## orthorhombic SrSnO$_3$ (strontium tin oxide) (Imma), biaxially strained by -1.5% in the (001) plane
rigid-ion Morse (force field) results
total energy per atom referenced to zero strain: 5.595 meV per atom
average of the two in-plane principal stresses (tension taken as positive): -4.558 GPa

## Cs2PdF6 (Fm-3m), +2% uniaxial strain along [111], other dimensions held
WC results
total energy per atom referenced to zero strain: 0.724 meV per atom
applied uniaxial stress (σ > 0 for tension): 0.553 GPa